First-principles data

With PBEsol+D3(BJ), we obtain for RbICl2 in P63/mmc, No. 194 a mh* (harmonic average over directions) of 1.786 mₑ, a single-crystal elastic constant C11 of 11.35 GPa, a single-crystal elastic constant C12 of 10.01 GPa, a single-crystal elastic constant C13 of 12.59 GPa and a single-crystal elastic constant C33 of 21.81 GPa.

Calculations on CaSiF6 in Fm-3m, No. 225 with r²SCAN yield a volume of 15.2 A^3/atom.

With vdW-DF-cx, we obtain for Ni2GaAl in P4/mmm, No. 123 a volume of 11.9 A^3/atom.

With r²SCAN, we obtain for Ru2PtIn in I4/mmm, No. 139 a near-Fermi-level density of states (DOS, window half-width ≈ 0.2 eV) of 0.983 states/eV per atom, a mean Fermi speed of 3.028 10⁵ m/s, a direction-averaged Drude plasma frequency of 4.592 eV, an ab-plane unscreened plasma frequency of 4.760 eV, a directionally averaged resistivity–mean free path product of 9.479 10⁻¹⁶ Ω m² and an ab-plane ρ × λ of 8.655 10⁻¹⁶ Ω m².

Calculations on AuZn2Ge in P63/mmc, No. 194 with SevenNet-l3i5 (machine-learned potential) (remark: doubtful: the cell is unstable against strain in DFT) yield a single-crystal elastic constant C11 of 80.16 GPa, a single-crystal elastic constant C12 of 105.2 GPa, a single-crystal elastic constant C13 of 77.31 GPa, a single-crystal elastic constant C33 of 107.3 GPa and a single-crystal elastic constant C44 of 0.57 GPa.

Calculations on BaRh3Sn2 in P6/mmm with HSE06 (remark: doubtful: differences from other cells or methods may come from unequal k-meshes, smearings or other settings) yield a near-Fermi-level density of states (DOS, window half-width ≈ 0.2 eV) of 0.323 states/eV per atom.

Calculations on CuAuAg4 in C2/m, No. 12 with PBEsol yield a volume of 15.9 A^3/atom.

With PET-OMat-S (machine-learned potential), we obtain for AgAuSn4 in P4/mmm, No. 123 (remark: without LO-TO splitting) a highest Γ-point phonon frequency of 121 cm^-1.

Calculations on BaSr2Pb3S6 in C2/m, No. 12 with HSE06 yield a calculated energy band gap of 2.49 eV.

Calculations on Fe5Al2 in R-3m, No. 166 with PBEsol yield a formation energy per atom of -0.21 eV atom⁻¹.

With vdW-DF-cx, we obtain for Cs4TeSeS4 in Cm, No. 8 a volume of 33.9 A^3/atom.

Calculations on CuRh2Zn in I-4m2, No. 119 with r²SCAN yield an ab-plane ρ × λ of 14.27 10⁻¹⁶ Ω m² and a ρ × λ parallel to the c axis of 18.20 10⁻¹⁶ Ω m².

With HSE06, we obtain for VMn3 in Pm-3m a near-Fermi-level density of states (DOS, window half-width ≈ 0.2 eV) of 0.657 states/eV per atom, a mean Fermi speed of 5.112 10⁵ m/s, a single-crystal elastic constant C11 of 237.6 GPa, a single-crystal elastic constant C12 of 294.1 GPa and a single-crystal elastic constant C44 of 109.5 GPa.

Calculations on Ag8Al in I4/mmm, No. 139 with rev-vdW-DF2 (remark: doubtful: it includes the strain energy of another functional's geometry) yield a formation energy per atom of -0.02 eV atom⁻¹.

With HSE06, we obtain for Zr3VC2N2 in P-6m2, No. 187 (remark: doubtful: it includes the strain energy of another functional's geometry) a formation energy per atom of -1.19 eV atom⁻¹.

Calculations on Zn3Se2Te in P3m1, No. 156 with PBEsol+U+D4 yield a bulk modulus of 62 GPa.